Formula	Symmetry	System	Functional	Result
hexachlorobenzene (C6Cl6)	-	biaxial ε_∥ = +0.5%, (100) plane	HSE06+D3	calculated band gap 4.64 eV
Ta3Zn intermetallic	Pm-3n, No. 223	-	PET-MAD-S 1.6 (machine-learned potential)	lowest optical phonon at the zone centre (negative if imaginary) 76.67 cm⁻¹
Ge3Sn2SeTe4	Imm2, No. 44	biaxial ε_∥ = +2%, (001) plane	DFT-HSE06	calculated band gap 0.34 eV
Ti2SC	P63/mmc	-	DFT-PBEsol	density of states within about 0.2 eV of the Fermi level 0.244 states/eV per atom